Relaxed structures from a DFT study of one Re atom on free-standing monolayer 1H-MoSe2 with O in place of one Se of the upper face

They can include metastable forms and reference structures, such as a clean host or a free molecule. Learned potentials proposed many of the starting structures, and made any amorphous part.

A slab (Mo27OReSe53, net moment 3 μB), relaxed in r2SCAN+rVV10:
82
Lattice="14.8664 8.5831 0 -14.8664 8.5831 0 0 0 17" pbc="T T F"
Se -0.001 0.017 6.055
Se -11.568 8.617 6.243
Se 11.565 8.617 6.242
Se -1.643 14.311 6.231
Se 1.64 14.311 6.231
Se -4.971 2.878 6.267
Se -1.657 2.871 6.252
Se 1.655 2.871 6.252
Se 4.968 2.878 6.267
Se -9.913 5.736 6.266
Se -6.613 5.739 6.285
Se -3.309 5.735 6.277
Se -0.001 5.729 6.279
Se 3.307 5.735 6.277
Se 6.61 5.739 6.285
Se 9.91 5.736 6.265
Se -8.266 8.604 6.284
Se -4.957 8.597 6.29
Se -1.653 8.589 6.288
Se 1.65 8.589 6.288
Se 4.955 8.598 6.29
Se 8.263 8.604 6.284
Se -0.001 11.447 6.27
Se -6.603 11.458 6.284
Se -3.3 11.456 6.28
Se 3.297 11.456 6.28
Se 6.6 11.458 6.285
Mo -1.563 0.914 7.837
Mo 1.56 0.914 7.837
Mo -0.001 15.362 7.825
Mo -6.613 3.828 7.939
Mo -3.312 3.809 7.905
Mo -0.001 3.797 7.931
Mo 3.31 3.81 7.905
Mo 6.61 3.828 7.939
Mo -11.589 6.702 7.897
Mo -8.275 6.694 7.936
Mo -4.958 6.686 7.943
Mo -1.655 6.675 7.94
Mo 1.652 6.675 7.94
Mo 4.955 6.686 7.943
Mo 8.272 6.694 7.936
Mo 11.587 6.702 7.897
Mo -9.935 9.562 7.926
Mo -6.612 9.553 7.945
Mo -3.301 9.553 7.944
Mo -0.001 9.551 7.942
Mo 3.299 9.553 7.944
Mo 6.61 9.553 7.945
Mo 9.933 9.562 7.926
Mo -4.946 12.42 7.935
Mo -1.637 12.427 7.921
Mo 1.635 12.427 7.921
Mo 4.943 12.42 7.935
O -0.002 17.147 8.913
Se -1.597 14.393 9.545
Se 1.594 14.393 9.545
Se -1.597 2.779 9.607
Se 1.595 2.782 9.607
Se -4.945 2.873 9.593
Se 4.943 2.873 9.593
Se -6.62 5.739 9.596
Se -3.302 5.705 9.591
Se -0.001 5.712 9.591
Se 3.3 5.705 9.591
Se 6.617 5.739 9.595
Se -9.947 5.754 9.579
Se 9.945 5.754 9.579
Se -11.66 8.597 9.558
Se -8.288 8.603 9.592
Se -4.956 8.597 9.602
Se -1.652 8.588 9.599
Se 1.65 8.588 9.599
Se 4.954 8.596 9.602
Se 8.285 8.603 9.592
Se 11.657 8.597 9.557
Se -6.6 11.465 9.598
Se -3.287 11.478 9.591
Se -0.001 11.473 9.59
Se 3.284 11.477 9.591
Se 6.598 11.464 9.598
Re 0.012 0.823 10.945

A slab (Mo27OReSe53, net moment 1 μB), relaxed in r2SCAN+rVV10:
82
Lattice="14.8664 8.5831 0 -14.8664 8.5831 0 0 0 17" pbc="T T F"
Se -14.668 8.47 6.582
Se -1.608 3.26 6.702
Se 11.24 8.348 6.703
Se -4.976 2.875 6.929
Se -9.875 5.703 6.933
Se -11.477 8.581 6.893
Se 1.698 14.235 6.893
Se 1.674 2.861 6.971
Se 4.968 2.869 6.99
Se -6.597 5.742 6.951
Se 3.307 5.714 7.009
Se 6.59 5.703 7.002
Se -3.316 5.815 6.958
Se 0.046 5.784 7.005
Se 8.173 8.549 6.958
Se -8.227 8.591 6.97
Se -4.944 8.621 6.995
Se -1.642 8.61 7.001
Se 1.655 8.589 7.006
Se 4.929 8.557 6.995
Se -6.61 11.44 7.006
Se -3.294 11.447 7.009
Se 0 11.431 6.99
Se 3.314 11.415 6.969
Se 6.597 11.427 6.951
Se -4.985 14.236 7.005
Se -1.64 14.288 6.97
Re -1.754 1.014 7.387
Mo -13.173 9.446 8.51
Mo 0.1 15.27 8.51
Mo -6.614 3.821 8.591
Mo 0.005 3.834 8.624
Mo -3.307 3.87 8.56
Mo -11.543 6.666 8.559
Mo -8.25 6.674 8.612
Mo -4.962 6.705 8.631
Mo -1.645 6.703 8.648
Mo 8.24 6.659 8.648
Mo -9.893 9.522 8.62
Mo 6.58 9.53 8.631
Mo 9.861 9.514 8.56
Mo 1.675 12.391 8.619
Mo 4.962 12.393 8.612
Mo -3.317 15.246 8.624
Mo 3.304 3.791 8.651
Mo 1.674 6.693 8.673
Mo 4.951 6.66 8.668
Mo -6.605 9.539 8.658
Mo 0.009 9.544 8.666
Mo 3.304 9.536 8.657
Mo -3.29 9.551 8.668
Mo -8.26 12.389 8.666
Mo -4.959 12.372 8.674
Mo -1.63 12.411 8.65
Mo -1.356 0.785 9.548
O -14.57 8.413 9.597
Se 1.621 2.748 10.237
Se -4.944 2.856 10.201
Se -11.58 8.557 10.235
Se 1.667 14.336 10.234
Se -1.568 14.39 10.237
Se -9.917 5.727 10.252
Se -6.611 5.712 10.272
Se -3.322 5.731 10.269
Se 0.016 5.726 10.298
Se 3.304 5.69 10.328
Se 6.607 5.713 10.326
Se -8.265 8.563 10.293
Se -4.953 8.587 10.314
Se -1.643 8.59 10.326
Se 1.661 8.597 10.332
Se 4.954 8.582 10.314
Se 8.243 8.597 10.27
Se -9.918 11.413 10.305
Se -6.614 11.431 10.332
Se -3.275 11.462 10.327
Se 0.025 11.468 10.305
Se 3.32 11.461 10.293
Se 6.616 11.455 10.272
Se -4.95 14.291 10.298
Se -1.685 3.05 10.418
Se 11.384 8.52 10.416

A slab (Mo27OReSe53, net moment 1 μB), relaxed in r2SCAN+rVV10:
82
Lattice="14.8664 8.5831 0 -14.8664 8.5831 0 0 0 17" pbc="T T F"
Se -0.003 0.218 6.582
Se -2.019 14.135 6.7
Se 2.016 14.133 6.703
Se -1.693 2.927 6.893
Se 1.689 2.926 6.893
Se -0.001 5.754 6.933
Se -0.001 11.41 6.928
Se -9.836 5.721 7.005
Se -6.603 5.713 7.006
Se -3.326 5.737 6.969
Se 3.323 5.736 6.969
Se 6.601 5.713 7.006
Se 9.834 5.722 7.005
Se -11.555 8.592 6.97
Se -8.266 8.58 7.008
Se -4.994 8.564 6.994
Se -1.674 8.573 6.951
Se 1.672 8.573 6.951
Se 4.992 8.564 6.994
Se 8.264 8.581 7.008
Se 11.551 8.593 6.97
Se -9.9 11.442 6.989
Se -6.635 11.43 7
Se -3.378 11.378 6.958
Se 3.376 11.377 6.957
Se 6.633 11.43 7.001
Se 9.897 11.442 6.989
Re -0.001 15.13 7.387
Mo -1.595 1.026 8.509
Mo 1.591 1.024 8.509
Mo -3.301 3.829 8.619
Mo -0.002 3.827 8.558
Mo 3.298 3.828 8.619
Mo -1.655 6.675 8.612
Mo 1.653 6.675 8.612
Mo -9.934 9.539 8.65
Mo -3.325 9.507 8.63
Mo -0.002 9.518 8.59
Mo 3.323 9.507 8.63
Mo 9.931 9.539 8.65
Mo -4.983 12.38 8.647
Mo -1.697 12.36 8.559
Mo 1.697 12.355 8.56
Mo 4.979 12.38 8.647
Mo -3.322 15.245 8.623
Mo 3.321 15.244 8.623
Mo -6.599 3.809 8.665
Mo 6.597 3.809 8.665
Mo -8.235 6.676 8.673
Mo -4.958 6.668 8.657
Mo 4.956 6.667 8.657
Mo 8.233 6.677 8.673
Mo -6.626 9.532 8.667
Mo 6.624 9.532 8.668
Mo -0.002 15.59 9.548
O -0.002 0.332 9.597
Se 1.618 2.849 10.233
Se -1.621 2.85 10.234
Se -11.679 8.603 10.237
Se 11.676 8.604 10.237
Se -0.001 11.448 10.2
Se -4.925 2.861 10.304
Se 4.922 2.861 10.304
Se -9.902 5.725 10.298
Se -6.593 5.714 10.331
Se -3.283 5.718 10.292
Se -0.001 5.704 10.252
Se 3.281 5.718 10.292
Se 6.59 5.713 10.331
Se 9.899 5.725 10.297
Se -8.29 8.59 10.326
Se -4.96 8.574 10.314
Se -1.641 8.576 10.271
Se 1.638 8.576 10.271
Se 4.958 8.573 10.314
Se 8.287 8.589 10.327
Se -6.618 11.439 10.325
Se -3.302 11.415 10.268
Se 3.301 11.413 10.27
Se 6.615 11.439 10.325
Se -1.8 14.173 10.418
Se 1.796 14.172 10.415

A slab (Mo27OReSe53, net moment 1 μB), relaxed in r2SCAN+rVV10:
82
Lattice="14.8664 8.5831 0 -14.8664 8.5831 0 0 0 17" pbc="T T F"
Se -0.001 16.541 5.727
Re -0.001 0.742 7.505
Se -1.591 2.774 7.822
Se 1.589 2.774 7.822
Se -4.957 2.861 7.931
Se 4.955 2.86 7.931
Se -6.613 5.739 7.925
Se -3.302 5.701 7.921
Se -0.001 5.712 7.904
Se 3.3 5.701 7.921
Se 6.611 5.739 7.925
Se -9.918 5.752 7.916
Se 9.916 5.752 7.916
Se -8.281 8.607 7.937
Se -4.956 8.603 7.921
Se -1.654 8.598 7.906
Se 1.652 8.598 7.906
Se 4.954 8.603 7.921
Se 8.278 8.607 7.936
Se 11.607 8.628 7.95
Se -6.609 11.462 7.926
Se -3.291 11.49 7.91
Se -0.001 11.485 7.89
Se 3.289 11.49 7.91
Se 6.607 11.462 7.926
Se -1.617 14.405 7.879
Se 1.614 14.405 7.879
Se -11.609 8.628 7.95
Mo -0.001 15.553 9.445
Mo -1.623 12.469 9.547
Mo 1.62 12.469 9.548
Mo -1.549 0.933 9.61
Mo 1.547 0.934 9.611
Mo -6.602 3.831 9.584
Mo -3.275 3.773 9.575
Mo -0.001 3.776 9.553
Mo 3.273 3.773 9.575
Mo 6.6 3.831 9.584
Mo -11.585 6.714 9.561
Mo -8.267 6.695 9.585
Mo -4.949 6.683 9.573
Mo -1.649 6.674 9.558
Mo 1.646 6.675 9.558
Mo 4.947 6.684 9.573
Mo 8.265 6.695 9.585
Mo 11.583 6.714 9.561
Mo -9.933 9.559 9.605
Mo -6.61 9.554 9.583
Mo -3.294 9.568 9.565
Mo -0.001 9.567 9.556
Mo 3.291 9.568 9.565
Mo 6.608 9.554 9.583
Mo 9.931 9.559 9.605
Mo -4.949 12.429 9.571
Mo 4.946 12.429 9.571
O -0.001 0.066 10.623
Se -4.936 2.881 11.245
Se 4.934 2.881 11.245
Se -9.939 5.748 11.228
Se -6.604 5.743 11.238
Se -3.291 5.704 11.216
Se -0.001 5.704 11.204
Se 3.289 5.704 11.216
Se 6.602 5.743 11.238
Se 9.936 5.748 11.228
Se -8.265 8.599 11.247
Se -4.94 8.603 11.227
Se -1.645 8.598 11.213
Se 1.643 8.598 11.213
Se 4.938 8.603 11.227
Se 8.263 8.599 11.247
Se -6.6 11.467 11.235
Se -3.271 11.499 11.213
Se -0.001 11.496 11.209
Se 3.268 11.499 11.213
Se 6.597 11.467 11.235
Se -1.556 14.448 11.161
Se 1.553 14.448 11.162
Se -1.611 2.829 11.262
Se 1.609 2.829 11.263
Se -11.607 8.573 11.273
Se 11.605 8.573 11.273

A slab (Mo27OReSe53, net moment 3 μB), relaxed in r2SCAN+rVV10:
82
Lattice="14.8664 8.5831 0 -14.8664 8.5831 0 0 0 17" pbc="T T F"
Se 1.939 14.138 6.459
Se 0.006 0.105 6.637
Se -1.663 2.924 6.8
Se 1.672 2.925 6.795
Se 4.968 2.879 6.833
Se -9.853 5.71 6.81
Se 0.011 5.768 6.814
Se 3.332 5.757 6.833
Se -11.569 8.649 6.763
Se -8.265 8.569 6.835
Se -4.989 8.552 6.843
Se -1.661 8.576 6.824
Se 1.682 8.597 6.825
Se -0.042 11.42 6.803
Se 3.342 11.403 6.818
Se -1.857 14.181 6.753
Se -6.596 5.679 6.862
Se -3.314 5.716 6.859
Se 6.625 5.735 6.889
Se 9.888 5.714 6.927
Se 5.01 8.591 6.877
Se 8.339 8.583 6.939
Se -6.628 11.433 6.863
Se -3.366 11.397 6.864
Se 6.649 11.416 6.879
Se 9.944 11.383 6.919
Se 11.686 8.517 7.035
Mo 0.113 15.103 7.868
Mo 1.613 1.01 8.416
Mo -11.593 6.706 8.363
Mo 1.636 12.422 8.388
Mo -3.277 3.823 8.533
Mo 3.311 3.846 8.479
Mo 0.004 3.866 8.467
Mo -8.257 6.667 8.499
Mo -4.969 6.66 8.516
Mo -1.644 6.686 8.491
Mo 1.667 6.699 8.484
Mo 4.959 6.686 8.528
Mo -9.936 9.535 8.47
Mo -6.635 9.517 8.509
Mo -3.332 9.487 8.495
Mo 0.009 9.532 8.471
Mo 3.322 9.538 8.505
Mo -1.701 12.334 8.509
Mo -8.271 12.388 8.523
Mo -5.005 12.365 8.55
Mo 4.961 12.397 8.486
Mo 8.279 12.379 8.548
Mo -1.471 1.159 8.55
Mo 8.252 6.667 8.582
Mo 6.643 9.534 8.561
Mo 9.994 9.51 8.607
Mo -3.355 15.089 8.696
O 0.066 0.516 9.719
Re -0.806 15.927 9.733
Se 1.448 14.473 9.934
Se 4.923 2.844 10.148
Se 1.66 2.882 10.109
Se 0.022 5.754 10.141
Se -11.654 8.584 10.069
Se -1.638 8.584 10.145
Se 1.655 8.598 10.149
Se 0.028 11.452 10.102
Se 3.258 11.495 10.11
Se 4.879 14.339 10.095
Se -4.914 2.866 10.218
Se -1.593 2.982 10.224
Se -6.621 5.719 10.182
Se -3.293 5.746 10.168
Se 3.293 5.732 10.16
Se 6.57 5.704 10.202
Se -8.306 8.571 10.153
Se -4.983 8.557 10.168
Se 4.956 8.595 10.19
Se 8.296 8.584 10.241
Se -3.347 11.341 10.163
Se -6.654 11.398 10.192
Se 6.593 11.462 10.192
Se 11.769 8.564 10.264
Se -5.072 14.227 10.282
Se -1.979 13.962 10.541

A slab (Mo27OReSe53, net moment 3 μB), relaxed in r2SCAN+rVV10:
82
Lattice="14.8664 8.5831 0 -14.8664 8.5831 0 0 0 17" pbc="T T F"
Se -0.027 0.207 6.639
Se -1.694 3.077 6.783
Se 1.649 3.088 6.776
Se -3.337 5.777 6.947
Se 3.301 5.777 6.945
Se -0.021 5.861 6.908
Se -9.962 11.402 6.944
Se -0.013 11.434 6.949
Se 9.921 11.41 6.941
Se -5.155 14.173 6.869
Se -1.796 14.213 6.908
Se 1.791 14.184 6.895
Se 5.132 14.164 6.87
Se -6.573 5.684 6.97
Se 6.541 5.681 6.968
Se -11.661 8.508 6.971
Se -8.316 8.529 6.965
Se 8.276 8.53 6.96
Se 11.597 8.518 6.974
Se -5.011 8.574 6.967
Se -1.694 8.627 6.959
Se 1.658 8.625 6.961
Se 4.977 8.568 6.966
Se -6.7 11.368 6.967
Se -3.378 11.412 6.97
Se 3.356 11.401 6.972
Se 6.67 11.363 6.969
Mo -1.568 1.292 8.455
Mo 1.522 1.313 8.453
Mo -0.024 3.934 8.527
Re -1.21 15.968 8.494
Mo 1.24 15.993 8.489
Mo -3.298 3.843 8.58
Mo 3.257 3.845 8.578
Mo -8.237 6.61 8.625
Mo 8.208 6.612 8.621
Mo -4.967 6.678 8.628
Mo -1.678 6.722 8.601
Mo 1.64 6.719 8.6
Mo 4.934 6.674 8.627
Mo -9.982 9.498 8.596
Mo -6.68 9.481 8.633
Mo -3.369 9.527 8.628
Mo -0.019 9.55 8.618
Mo 3.338 9.518 8.629
Mo 6.645 9.476 8.634
Mo 9.934 9.508 8.595
Mo -8.337 12.349 8.623
Mo -5.075 12.346 8.623
Mo -1.679 12.33 8.61
Mo 1.655 12.312 8.611
Mo 5.05 12.337 8.628
Mo 8.303 12.351 8.625
Mo -3.593 14.999 8.576
Mo 3.577 14.979 8.585
O -0.018 0.308 9.507
Se -11.794 8.514 10.121
Se 11.74 8.521 10.113
Se -0.02 5.787 10.244
Se -1.715 14.285 10.236
Se 1.705 14.256 10.243
Se 4.858 2.81 10.257
Se -1.619 2.961 10.262
Se 1.576 2.971 10.264
Se -6.575 5.681 10.288
Se -3.308 5.733 10.265
Se 3.272 5.733 10.264
Se 6.545 5.678 10.284
Se -8.353 8.536 10.275
Se 8.317 8.533 10.277
Se -5.006 8.57 10.297
Se -1.685 8.605 10.274
Se 1.647 8.601 10.273
Se 4.973 8.562 10.299
Se -6.703 11.378 10.291
Se -3.362 11.429 10.274
Se -0.013 11.44 10.28
Se 3.338 11.416 10.276
Se 6.674 11.371 10.295
Se 9.969 11.398 10.262
Se -5.108 14.198 10.349
Se 5.089 14.186 10.361

A slab (Mo27OReSe53, net moment 3 μB), relaxed in r2SCAN+rVV10:
82
Lattice="14.8664 8.5831 0 -14.8664 8.5831 0 0 0 17" pbc="T T F"
Se 0.206 0.617 6.462
Se -2.076 13.78 6.598
Se 11.742 8.507 6.813
Se -1.641 3.062 6.88
Se -5.127 14.166 6.904
Se -4.936 2.855 6.972
Se 1.771 3.04 6.995
Se 6.571 5.699 7.045
Se -3.321 5.752 7.05
Se 0.025 5.804 7.035
Se -11.525 8.614 7.027
Se 4.964 8.594 7.039
Se 8.282 8.562 6.973
Se -3.409 11.247 7.046
Se -0.007 11.366 7.025
Se 6.587 11.455 7.024
Se -6.633 5.711 7.052
Se 3.333 5.77 7.064
Se -5 8.527 7.089
Se -8.275 8.563 7.079
Se -1.669 8.557 7.082
Se 1.669 8.586 7.06
Se -9.894 11.446 7.076
Se -6.661 11.368 7.065
Se 3.259 11.471 7.06
Se 4.876 14.335 7.075
Re -0.898 15.77 7.147
Se 1.354 14.441 7.191
Mo -1.432 1.137 8.404
Mo -3.39 15.047 8.43
Mo 1.686 1.094 8.572
Mo -3.276 3.803 8.644
Mo 0.025 3.87 8.637
Mo 8.267 6.649 8.643
Mo 10.016 9.488 8.561
Mo -1.711 12.22 8.643
Mo 3.345 3.872 8.731
Mo -4.983 6.634 8.732
Mo -11.639 6.738 8.74
Mo -8.286 6.655 8.721
Mo -1.649 6.661 8.722
Mo 1.675 6.697 8.726
Mo 4.973 6.701 8.718
Mo -9.917 9.538 8.734
Mo 0.007 9.505 8.724
Mo 3.319 9.547 8.708
Mo 6.645 9.534 8.662
Mo -5.001 12.339 8.681
Mo -8.26 12.387 8.73
Mo 1.566 12.379 8.711
Mo 4.928 12.41 8.701
Mo 8.273 12.364 8.667
Mo -6.636 9.493 8.753
Mo -3.349 9.454 8.758
Mo 0.118 15.599 9.145
O 0.103 0.291 9.607
Se 11.805 8.496 10.034
Se -1.692 14.254 10.225
Se -1.593 2.807 10.267
Se 1.647 2.891 10.327
Se 8.379 8.584 10.261
Se 9.967 11.342 10.267
Se 6.62 11.429 10.328
Se -4.921 14.299 10.28
Se 4.963 2.868 10.397
Se -6.63 5.651 10.367
Se -3.303 5.658 10.358
Se 0.015 5.712 10.362
Se 6.646 5.745 10.356
Se 3.333 5.761 10.398
Se -8.295 8.546 10.402
Se -4.994 8.516 10.42
Se -1.646 8.543 10.397
Se 1.68 8.593 10.385
Se 5.008 8.617 10.355
Se -11.655 8.656 10.353
Se -6.617 11.425 10.389
Se -3.344 11.395 10.371
Se -0.052 11.411 10.365
Se 3.278 11.454 10.354
Se 4.908 14.316 10.364
Se 1.73 14.235 10.538

A slab (Mo27OReSe53, net moment 3 μB), relaxed in r2SCAN+rVV10:
82
Lattice="14.8664 8.5831 0 -14.8664 8.5831 0 0 0 17" pbc="T T F"
Se 11.322 8.446 6.742
Se 14.737 8.553 6.651
Se -1.649 2.783 6.935
Se 1.625 3.128 6.859
Se -6.534 5.642 6.934
Se -3.279 5.693 6.929
Se 6.529 5.675 6.941
Se -0.026 5.9 6.868
Se 3.281 5.909 6.873
Se -8.064 8.439 6.852
Se -11.394 8.458 6.868
Se -4.903 8.545 6.948
Se 8.17 8.538 6.922
Se -1.664 8.632 6.942
Se 1.632 8.683 6.947
Se -6.666 11.385 6.942
Se -3.341 11.435 6.924
Se 6.614 11.424 6.933
Se 9.915 11.399 6.905
Se -0.024 11.479 6.931
Se -5.068 14.215 6.895
Se -1.702 14.276 6.882
Se 1.616 14.327 6.907
Se 5.018 14.252 6.937
Se 4.928 8.631 6.952
Se -10.019 11.34 7.023
Se 3.288 11.486 6.952
Mo 12.936 9.222 8.411
Re 0.442 1.523 8.461
Mo 11.449 6.626 8.515
Mo 9.87 9.466 8.546
Mo -0.068 15.335 8.486
Mo -3.302 3.762 8.56
Mo -0.014 4.094 8.555
Mo 3.249 4.154 8.601
Mo -8.152 6.604 8.599
Mo -4.909 6.624 8.602
Mo 8.191 6.626 8.579
Mo -1.661 6.718 8.596
Mo 4.922 6.723 8.609
Mo 1.625 6.783 8.605
Mo -9.606 9.226 8.593
Mo -6.563 9.467 8.605
Mo 6.587 9.539 8.601
Mo -3.301 9.553 8.603
Mo -0.025 9.596 8.606
Mo 3.283 9.594 8.615
Mo -11.959 10.185 8.562
Mo -5.011 12.348 8.584
Mo 8.291 12.33 8.592
Mo -8.306 12.353 8.6
Mo -1.696 12.412 8.573
Mo 4.983 12.381 8.603
Mo 1.61 12.451 8.591
Mo 3.322 15.179 8.568
O 14.585 8.542 9.511
Se -1.583 2.668 10.087
Se -3.267 5.653 10.247
Se 8.227 8.541 10.234
Se 11.465 8.466 10.241
Se -10.019 11.336 10.166
Se 9.951 11.366 10.229
Se -5.014 14.255 10.223
Se 4.992 14.271 10.245
Se -1.68 14.368 10.178
Se 1.561 14.418 10.202
Se 1.599 3.042 10.276
Se -6.535 5.632 10.265
Se 6.556 5.683 10.253
Se -0.03 5.848 10.307
Se 3.276 5.897 10.341
Se -8.078 8.439 10.349
Se -11.444 8.468 10.267
Se -4.901 8.543 10.263
Se -1.665 8.624 10.265
Se 4.941 8.631 10.27
Se 1.624 8.678 10.275
Se -6.651 11.4 10.253
Se 6.626 11.427 10.267
Se -3.33 11.466 10.253
Se -0.039 11.511 10.252
Se 3.276 11.509 10.259

A slab (Mo27OReSe53, net moment 3 μB), relaxed in r2SCAN+rVV10:
82
Lattice="14.8664 8.5831 0 -14.8664 8.5831 0 0 0 17" pbc="T T F"
Se -1.673 3.216 6.404
Se 1.685 2.822 6.73
Se 0.013 5.805 6.747
Se -14.833 8.565 6.667
Se 4.959 2.875 6.792
Se -9.872 5.721 6.768
Se -6.589 5.746 6.778
Se 3.285 5.732 6.785
Se 6.588 5.726 6.826
Se -3.333 5.809 6.757
Se 11.437 8.505 6.825
Se -11.535 8.584 6.769
Se -8.236 8.604 6.787
Se 1.622 8.634 6.803
Se 4.925 8.581 6.796
Se -4.939 8.651 6.822
Se -1.664 8.663 6.816
Se 6.604 11.448 6.783
Se 9.872 11.408 6.781
Se -6.601 11.475 6.846
Se 3.296 11.452 6.807
Se 1.696 14.28 6.755
Se 9.893 5.738 6.904
Se 8.228 8.569 6.854
Se -3.277 11.541 6.896
Se -0.045 11.527 6.868
Se -1.662 14.474 7.019
Re -1.696 1.235 7.912
Mo -3.291 3.832 8.336
Mo -0.017 3.809 8.305
Mo -6.605 3.836 8.434
Mo 3.272 3.807 8.428
Mo -11.52 6.659 8.429
Mo -8.239 6.689 8.437
Mo -4.957 6.714 8.45
Mo -1.658 6.712 8.422
Mo 1.64 6.702 8.44
Mo -13.223 9.473 8.405
Mo -9.901 9.541 8.439
Mo 4.97 12.411 8.444
Mo 6.577 3.822 8.482
Mo 4.917 6.673 8.463
Mo 8.198 6.657 8.528
Mo 3.287 9.545 8.46
Mo 9.867 9.53 8.523
Mo -6.614 9.551 8.477
Mo -3.299 9.589 8.506
Mo -0.009 9.582 8.489
Mo 6.557 9.551 8.457
Mo -4.981 12.411 8.545
Mo 1.673 12.424 8.483
Mo 0.273 15.302 8.525
Mo -1.64 12.496 8.57
Mo 11.371 6.711 8.71
O -14.389 8.352 9.708
Mo 13.375 8.517 9.734
Se -1.633 2.709 9.903
Se 1.578 2.807 10.029
Se -0.018 5.676 10.036
Se -4.926 2.914 10.076
Se 4.905 2.855 10.107
Se -9.871 5.733 10.098
Se -6.596 5.737 10.101
Se -3.29 5.702 10.055
Se 3.255 5.705 10.104
Se -11.551 8.585 10.075
Se -8.269 8.581 10.111
Se -4.957 8.598 10.135
Se -1.649 8.585 10.132
Se 1.639 8.59 10.123
Se 4.916 8.585 10.12
Se 8.14 8.609 10.137
Se 3.331 11.447 10.117
Se 6.614 11.469 10.104
Se 6.523 5.713 10.157
Se -6.66 11.428 10.158
Se -3.295 11.483 10.196
Se 0.025 11.482 10.168
Se 1.798 14.285 10.188
Se -1.562 14.478 10.236
Se 9.752 5.65 10.272
Se 11.074 8.444 10.596

A slab (Mo27OReSe53, net moment 1 μB), relaxed in r2SCAN+rVV10:
82
Lattice="14.8664 8.5831 0 -14.8664 8.5831 0 0 0 17" pbc="T T F"
Se 1.938 14.137 6.458
Se 0.004 0.105 6.635
Se -1.664 2.923 6.799
Se 1.67 2.925 6.794
Se 4.966 2.878 6.831
Se -9.854 5.709 6.809
Se 0.01 5.768 6.813
Se 3.33 5.757 6.832
Se -11.57 8.648 6.761
Se -8.266 8.568 6.834
Se -4.99 8.551 6.843
Se -1.663 8.575 6.824
Se 1.68 8.597 6.824
Se -0.044 11.42 6.803
Se 3.341 11.402 6.817
Se -1.858 14.18 6.754
Se -6.598 5.678 6.862
Se -3.315 5.715 6.859
Se 6.624 5.735 6.889
Se 9.887 5.713 6.927
Se 5.008 8.59 6.876
Se 8.337 8.582 6.939
Se -6.629 11.432 6.862
Se -3.368 11.396 6.864
Se 6.648 11.415 6.878
Se 9.943 11.382 6.918
Se 11.684 8.516 7.035
Mo 0.113 15.104 7.867
Mo 1.612 1.01 8.414
Mo -11.594 6.706 8.362
Mo 1.634 12.421 8.387
Mo -1.472 1.158 8.549
Mo -3.278 3.823 8.533
Mo 3.31 3.845 8.478
Mo 0.002 3.865 8.466
Mo -8.258 6.666 8.498
Mo -4.97 6.66 8.515
Mo -1.645 6.685 8.49
Mo 1.665 6.698 8.484
Mo 4.957 6.685 8.527
Mo -9.937 9.535 8.469
Mo -6.636 9.516 8.508
Mo -3.333 9.486 8.495
Mo 0.008 9.531 8.471
Mo 3.32 9.537 8.505
Mo -1.702 12.334 8.509
Mo -8.273 12.387 8.522
Mo -5.007 12.364 8.55
Mo 4.959 12.396 8.485
Mo 8.278 12.379 8.548
Mo 8.251 6.666 8.582
Mo 6.641 9.534 8.561
Mo 9.993 9.509 8.607
Mo -3.357 15.088 8.696
O 0.065 0.515 9.717
Re -0.808 15.926 9.732
Se 1.447 14.473 9.933
Se 4.922 2.843 10.147
Se 1.658 2.881 10.107
Se 0.02 5.753 10.141
Se -11.656 8.583 10.068
Se -1.639 8.583 10.145
Se 1.654 8.597 10.148
Se 0.027 11.451 10.102
Se 3.257 11.495 10.11
Se 4.877 14.339 10.094
Se -4.916 2.866 10.217
Se -1.593 2.981 10.223
Se -6.623 5.718 10.182
Se -3.294 5.745 10.167
Se 3.292 5.731 10.159
Se 6.568 5.703 10.202
Se -8.308 8.57 10.152
Se -4.985 8.557 10.167
Se 4.954 8.594 10.19
Se 8.295 8.583 10.241
Se -3.348 11.34 10.163
Se -6.656 11.397 10.192
Se 6.591 11.462 10.191
Se 11.767 8.564 10.263
Se -5.075 14.226 10.282
Se -1.981 13.961 10.542

A slab (Mo27OReSe53, net moment 1 μB), relaxed in r2SCAN+rVV10:
82
Lattice="14.8664 8.5831 0 -14.8664 8.5831 0 0 0 17" pbc="T T F"
Se 14.54 8.4 6.425
Se 11.421 8.581 6.794
Se -1.739 14.191 6.787
Se -4.972 2.892 6.912
Se -1.629 2.889 6.885
Se -3.3 5.711 6.946
Se 9.84 5.689 6.868
Se -1.645 8.562 6.934
Se 4.939 8.614 6.941
Se 8.204 8.6 6.903
Se -3.333 11.395 6.901
Se 0.003 11.421 6.899
Se 3.296 11.466 6.933
Se 6.593 11.48 6.934
Se 1.678 14.312 6.864
Se 1.737 2.891 7.021
Se 4.981 2.886 7.036
Se -6.623 5.749 6.961
Se 0.022 5.706 6.966
Se 3.325 5.732 6.99
Se 6.585 5.731 6.953
Se -9.919 5.767 6.958
Se -8.263 8.614 6.997
Se -4.957 8.563 6.951
Se 1.658 8.572 6.952
Se -11.514 8.662 7.008
Se -6.622 11.429 6.956
Mo 1.235 0.726 8.164
Mo -0.119 15.261 8.35
Mo 13.161 9.432 8.362
Mo 11.524 6.661 8.46
Mo 9.876 9.544 8.538
Mo -1.675 12.372 8.53
Mo -6.611 3.828 8.595
Mo -3.288 3.775 8.572
Mo 0.024 3.801 8.618
Mo 6.643 3.844 8.645
Mo -11.583 6.715 8.6
Mo -8.267 6.697 8.635
Mo -4.947 6.663 8.613
Mo -1.646 6.667 8.601
Mo 1.661 6.681 8.632
Mo 4.964 6.732 8.622
Mo 8.253 6.696 8.567
Mo -6.575 9.529 8.63
Mo -3.297 9.521 8.591
Mo -0.002 9.54 8.587
Mo 3.293 9.567 8.602
Mo 6.594 9.57 8.588
Mo -4.951 12.393 8.568
Mo 1.618 12.435 8.555
Mo 4.942 12.425 8.596
Mo 3.408 3.895 8.715
Mo -9.823 9.604 8.718
O -0.237 17.02 9.391
Se 11.587 8.557 10.12
Se -1.666 14.345 10.113
Se -1.61 2.692 10.176
Se 9.935 5.744 10.191
Se 8.264 8.604 10.226
Se 9.921 11.424 10.227
Se -3.293 11.451 10.226
Se -0.02 11.474 10.216
Se 3.26 11.497 10.239
Se 1.517 14.419 10.154
Se -6.603 5.716 10.273
Se -3.287 5.672 10.25
Se -0.019 5.722 10.268
Se 3.353 5.835 10.322
Se 6.641 5.781 10.269
Se -8.175 8.585 10.327
Se -4.916 8.567 10.274
Se -1.644 8.583 10.252
Se 1.642 8.613 10.265
Se 4.957 8.648 10.267
Se -6.551 11.459 10.272
Se 6.6 11.47 10.252
Se 4.921 14.309 10.263
Re 1.376 0.877 10.381
Se 5.045 2.924 10.355
Se 1.738 3.18 10.575
Se -11.344 8.511 10.553
